DFT results

Calculations on a near-interface hydrogen interstitial in Al2O3/4H-SiC(0001) (2.5 Å into the 4H-SiC from interface 2, the C face, (000-1), of 4H-SiC against Al2O3, bonded to 1 C + 1 Si at charge +1, bonded to 1 C at charge -1, Fermi level at the VBM of 4H-SiC, against H2 molecules) with HSE06 (remark: one site in one model; not checked against measurements) yield a formation energy, charge state +1 of 0.30 eV, a formation energy, charge state 0 of 2.29 eV and a formation energy, charge state -1 of 4.10 eV. With HSE06, we obtain for an O vacancy near the interface of orthorhombic HfO2(100) on amorphous SiO2 (5.0 Å into the amorphous SiO2 from interface 1, total charge 0, reaction: Si-Si + H2O → Si-OH + H-Si) (remark: one path at one site in one model; may include a change elsewhere in the stack; the start differs between HSE06 and r2SCAN; not checked against measurements) a forward energy barrier of 1.41 eV. Calculations on a C atom (bonded to H, 2 C and Hf; one of 8 alike) of intact adsorbed Hf(MeCp)2Me(OMe) on amorphous SiO2 with 4.1 F per nm² (coverage 0.69 per nm²) with r²SCAN+rVV10 (remark: one small patch, and a learned potential made the glass; the surface is metastable, as it has a lower form; partly dissociated, with a bond stretched by over 18%) yield a C–H bond length of 1.08 Å, a shortest C-C bond distance of 1.41 Å, a largest bonded C–C distance of 1.42 Å, a C–Hf bond length of 2.47 Å and a height h above the top non-H atom of the adsorbate-free slab of 2.6 Å. Calculations on dissolved Rh in cubic titanium carbide (Fm-3m, #225) (rich limits set by the pure elements or spontaneous vacancies, ignoring other compounds) with RPBE on r²SCAN geometries (remark: not checked against measurements) yield an equilibrium activation energy for diffusion by the interstitial mechanism, relative to its most stable site (Ti-rich limit) of 5.82 eV and an equilibrium activation energy for diffusion by the interstitial mechanism, relative to its most stable site (C-rich limit) of 6.33 eV. With r2SCAN, we obtain for a Zn atom (bonded to 4 O; 3.23 Å from the defect) at interstitial H (charge -1; as H on metal; nearest metals Zn at 1.6 Å, In at 2.0 Å, Zn at 2.4 Å, Zn at 2.6 Å and Zn at 3.2 Å) in a-InGaZnO (In:Ga:Zn = 5:1:6) (remark: not checked against measurements; a learned potential made the glass; usually not the lowest form at this charge; includes a lasting rearrangement of the glass; without the cell's charged background, about 0.2 eV higher per unit of positive charge; with the core hole its sign may differ) an initial-state ΔBE(Zn 1s) vs. the Zn mean in the defect-free film of -0.05 eV and an initial-state contribution to the Zn 1s binding energy shift, referenced to the same atom with no defect present of 0.21 eV. With r²SCAN molecular dynamics, we obtain for a recoiling O atom in disilicon dinitride oxide (sinoite structure, axes c < b < a, bonded to 2 Si, 200-atom cell at 0 K, kicked along [-0.39 1 -0.21], 48° from pointing at a bonded neighbour, on a line that passes 0.6 Å from the N atom 2.6 Å ahead) (remark: this method missed its lab check in oxides) an Ed (any lasting lattice damage) of 21.6 eV and a displacement threshold energy Ed for creating a Frenkel pair of any atom of 21.6 eV. With r2SCAN, we obtain for an In atom (bonded to 6 O; 3.60 Å from the defect) at an O vacancy holding one H (charge -1; as H on metal; the missing O was bonded to 4 Zn; nearest metals Zn at 1.6 Å, Zn at 1.6 Å, Zn at 1.8 Å, Zn at 2.1 Å and Zn at 3.3 Å) in amorphous In-Zn mixed oxide with a molar In-to-Zn ratio of 1:2 (remark: not checked against measurements; a learned potential made the glass; it may ionize in a larger cell; metals trap two of the electrons, and in HSE06 such forms are almost never as stable as charge +1; without the cell's charged background, about 0.2 eV higher per unit of positive charge; with the core hole its sign may differ) an initial-state ΔBE(In 1s) vs. the In mean in the defect-free film of 0.09 eV and an initial-state contribution to the In 1s binding energy shift, referenced to the same atom with no defect present of 0.04 eV. With RPBE//r²SCAN+rVV10, we obtain for the ligand transfer F* + AlCl(CH3)2 → Cl* + AlF(CH3)2, which hands Cl to a top Zr atom (originally bonded to 5 F and 3 O; already with 2 Cl in place of as many F) on fluorine-terminated m-ZrO2(-111) with a F surface density of 18.0 nm⁻² (1.33 nm² cell) (remark: not checked against measurements; the starting surface has a lower form; the surface is metastable, as it has a lower form) a ΔE of the deepest bound state found vs. the separated reactants of 0.18 eV. Calculations on the COOH adsorbate on the Hf/N-terminated HfN(100) facet with r²SCAN+rVV10//rev-vdW-DF2 (remark: the same calculation in rev-vdW-DF2 missed its lab check) yield a ΔE_form with H2O, CH4 and H2 gases as the energy reference of 0.50 eV. With TASK on r²SCAN geometries, we obtain for Pb-doped ZnO (P63mc, 1.39% of Zn sites substituted, 5.9×10²⁰ cm⁻³) (periodic array of neutral dopants, at the undoped r2SCAN lattice, no spin-orbit coupling) (remark: not checked against measurements; one dopant per cell can't show mixed charge states) a number of free carriers per dopant atom in the host bands of 0.00. With r2SCAN, we obtain for Ir_{Al} in cubic nickel monoaluminide (Pm-3m, #221) (rich limits set by the pure elements or spontaneous vacancies, ignoring other compounds) (remark: not checked against measurements) a solution energy of Ir under Ni-rich conditions, relative to bulk Ir of 0.18 eV and a solution energy of Ir under Al-rich conditions, relative to bulk Ir of 1.23 eV. Calculations on the band of the skeletal bend at N bonded to two C and two Ru (mixed with the rock of CH3 bonded to N; symmetric Ru-N stretch of N bonded to two C and two Ru; the highest in wavenumber of 3 such; one mode per cell) at the reacting site before the step NMe2* → MeN=CH2* + H* (earlier: NMe2 is adsorbed alone) on bare Ru(0001) surface (1.0 nm² cell) with r²SCAN+rVV10 yield an assigned motion's contribution to the vibrational band of 50 %. Calculations on CH3Br on a ScSi(010) surface terminated by both Sc and Si atoms (indexed with c < a < b) with r²SCAN+rVV10//rev-vdW-DF2 (remark: the same calculation in rev-vdW-DF2 missed its lab check) yield a chemisorption or physisorption energy (negative if bound) of -0.73 eV and a ΔE_form with CH4, HBr and H2 gases as the energy reference of 0.12 eV. With r2SCAN, we obtain for the N_{O}–Ba_{Hf} center in monoclinic hafnium oxide (P2_1/c, #14) (charge -1, on the O site with 3 Hf at 2.04 to 2.14 Å) (remark: such values missed their lab check) an initial-state O 1s ΔBE referenced to the defect-free host (1 atom, distance to defect center 2.7 Å, algebraic minimum over 2 nonequivalent sites at that distance) of -0.56 eV, an initial-state O 1s core-level shift (CLS, binding-energy scale) from pristine bulk for one atom in the shell 2.7 Å from the defect center, higher in value of the shell's 2 site classes of 0.26 eV, a ΔEB(O 1s) w.r.t. perfect bulk (initial-state approx., 1 atom, 2.8 Å from defect center) of 1.78 eV, an initial-state O 1s core-level binding energy shift relative to the defect-free crystal for an atom 2.9 Å from the defect center (4th highest value among 4 inequivalent site types at that distance) of -0.90 eV, an initial-state ΔBE(O 1s) w.r.t. perfect crystal (one atom at r = 2.9 Å from defect center, 3rd highest value of 4 site types at this r) of -0.33 eV and an oxygen 1s initial-state chemical shift in binding energy, referenced to the perfect lattice, for the atom with the 2nd highest value among 4 distinct kinds lying 2.9 Å from the centre of the defect of -0.11 eV. With r2SCAN, we obtain for an In atom (bonded to 5 O; 3.45 Å from the defect) at an O vacancy holding two H (charge 0; as two H on metals; the missing O was bonded to 3 In; nearest metals In at 1.8 Å, In at 2.2 Å, In at 2.3 Å, In at 3.1 Å and In at 3.3 Å) in amorphous In-Zn mixed oxide with a molar In-to-Zn ratio of 5:1 (remark: such values missed their lab check, which had only other elements; a learned potential made the glass; includes a lasting rearrangement of the glass) a QCC C_Q for In-115 of -129 MHz and an electric-field-gradient (EFG) asymmetry η of 0.56. Calculations on beryllium and silicon co-doped zinc blende GaN, 4.17 at.% Be and 4.17 at.% Si on the cation sublattice (stress-free, one quasi-random Ga44Be2Si2N48 cell) with LDA (remark: not checked against measurements) yield an energy relative to the wurtzite phase of 14.5 meV per formula unit.